Computed values

1. initially clean Cu(111) with 4.6 Br atoms added per nm², recoil ejection of CuBr from the surface, kick along the outward normal to the group CuBr as a whole with ligands that it shared with its neighbours, which has 9 Cu-Cu and 2 Br-Cu bonds to the surface and whose Cu lies 2.02 Å below the highest atom, 0.66 nm² cell at 0 K, one trajectory after a recoil of 5.127 eV: r2SCAN molecular dynamics vertical displacement of CuBr at 234.66 fs 3.52 Å, vertical displacement of CuBr at 342.28 fs 4.01 Å